First-principles data

When the (10-11) surface of Ti2Se3 (space group R-3c) (7.8 Å film) is calculated with HSEsol, the CBM depth below vacuum is 4.5 eV. When a neutral Li vacancy (next to 4 Ga and 4 Li) in Li2RhGa (space group F-43m) (supercell size: 32 atoms, reference: pure elements) is calculated with rSCAN (remark: doubtful: it includes the strain energy of another functional's geometry), the defect formation enthalpy ΔHf is 1.0 eV.